| crystal | symmetry | method | E_form [eV atom⁻¹] |
|---|---|---|---|
| trigonal TiZnN2 | P3m1 | r2SCANh | -1.1 |
| orthorhombic Pd2TaGe3 | Pnma | r²SCAN | -0.3 |